{"formula": "Ge2BiSbS2Te3", "sg": "No. 8", "xc": "HSE06 hybrid DFT", "remark": "doubtful: it includes the strain energy of another functional's geometry", "energy of mixing ΔE_mix (reference states: Ge2Bi2S2Te3 and Ge2Sb2S2Te3, both in space group R3m) [meV per atom]": -0.711}